First-principles data

According to rev-vdW-DF2, SnTiSr2O6 [P4/mmm, #123] (at 4 GPa) has a calculated minimum direct energy gap of 3.220 eV.